DFT results

Formula, Symmetry, Case, Functional, Result, experiment
PdPtSn2, P-3m1, -, DFT-r2SCAN, formation energy from the elements -0.56 eV atom⁻¹, -
lithium tungsten oxide, I-42d, -, DFT-r2SCAN, net magnetic moment μ 0.00 μB/atom, -
thorium monoselenide, Fm-3m, -, DFT-PBE, mass density 9.84 g cm⁻³; E_compound − E_competing phases -116 meV/atom; atomization energy per atom 5.99 eV atom⁻¹; D(EF) 0.78 per eV per atom, "density 10.2 g/cm³ (NaCl type, X-ray density, X-ray diffraction)"
LaCuS2, P21/c, (1 1 -1) facet, r²SCAN+rVV10, ionisation energy 4.93 eV, -